At the transition-state theory on ωB97M-V//r2SCAN+rVV10 level, MoO2Cl2 adsorbed on a full inhibitor layer of (3-aminopropyl)triethoxysilane (bound by APTES + H* → SiC7H18NO2* + C2H6O; 1.4 per nm²), less one molecule per cell, on amorphous SiO2 with 4.1×10¹⁴ OH/cm² (1.45 nm² supercell, gas pressure 10 Pa) (remark: not checked against measurements; one patch of a glass that a learned potential made; the slab has a lower form; with estimated vibrations) shows a log10 θ_eq of the intact molecule at 400 °C, neglecting reactions of -4.6.